Calculated properties

formula	symmetry	functional	result
IrZr8	I4/mmm, no. 139	r2SCAN	closest Zr–Ir contact distance 2.90 Å; shortest Zr–Zr distance 3.04 Å
Mn3K2Br2Cl6	R-3m, no. 166	r2SCAN+U+rVV10	closest Mn–Cl contact distance 2.53 Å; closest Mn–Br contact distance 2.74 Å; closest K–Cl contact distance 3.05 Å
HgCs2GeS4	C2, no. 5	r2SCAN+rVV10	closest Ge–S contact distance 2.18 Å; closest Hg–S contact distance 2.37 Å; closest Cs–S contact distance 3.34 Å
ordered Sn0.5Ge0.5As	Ima2, no. 46	r2SCAN	closest Ge–As contact distance 2.52 Å; closest Sn–As contact distance 2.68 Å
Fe2La3C6	P21/m, no. 11	r2SCAN	shortest C–C distance 1.34 Å; closest Fe–C contact distance 1.77 Å; closest La–C contact distance 2.55 Å
CuPt15Cr4	P4/mmm, no. 123	r2SCAN	closest Cr–Pt contact distance 2.74 Å; closest Pt–Cu contact distance 2.74 Å; shortest Pt–Pt distance 2.74 Å
MoYN3	P21/m, no. 11	r2SCAN	closest Mo–N contact distance 1.82 Å; closest Y–N contact distance 2.35 Å
Ru2LaGeC	Cmcm, no. 63	r2SCAN	closest Ru–C contact distance 1.86 Å; closest Ru–Ge contact distance 2.57 Å; closest La–C contact distance 2.80 Å
MnCuI4	I-4, no. 82	r2SCAN+U+rVV10	closest Cu–I contact distance 2.57 Å; closest Mn–I contact distance 2.70 Å
In2La2BaS7	Pbam, no. 55	r2SCAN	closest In–S contact distance 2.47 Å; closest La–S contact distance 2.89 Å; closest Ba–S contact distance 3.32 Å
In8Zn3Ba3	Immm, no. 71	r2SCAN	closest Zn–In contact distance 2.85 Å; closest Ba–Zn contact distance 3.46 Å; closest Ba–In contact distance 3.51 Å
RuMg2La2	I4/mmm, no. 139	r2SCAN	shortest Mg–Mg distance 3.04 Å; closest La–Ru contact distance 3.05 Å